DFT results

Compound & Space group & System & Method & Remark & Result \\
\hline
In$_{2}$Y$_{3}$Zn (111) surface & P4/mmm & - & DFT (r2SCAN) & - & WF 3.43 eV \\
Ba$_{2}$Cu$_{2}$O$_{10}$PtSrY$_{2}$ & C2/m & - & DFT (r2SCAN) & - & ΔE$_{f}$ -2.43 eV per atom \\
SrGa4Se7 & Pmn21 & - & hybrid DFT (HSE06) & - & ΔE$_{f}$ -0.96 eV per atom \\
LaNi$_{3}$Rh$_{2}$ & Cmmm & - & DFT (r2SCAN) & - & bulk modulus 169 GPa \\
Ga$_{7}$GeNi$_{2}$Y$_{2}$ (116) surface & I4mm & no spin & DFT (r2SCAN) & - & surface energy per unit area 1.14 J/m² \\
In$_{3}$MnRh$_{4}$ & P4/mmm & - & DFT (r2SCAN) & - & rigidity modulus 79 GPa; Young's modulus 206 GPa \\
As$_{4}$Fe$_{3}$Ni & Pm & - & DFT (r2SCAN) & - & bulk modulus 100 GPa \\
lanthanum hafnate pyrochlore (331) surface & - & - & DFT (r2SCAN) & may be polar & surface energy per unit area 1.42 J/m² \\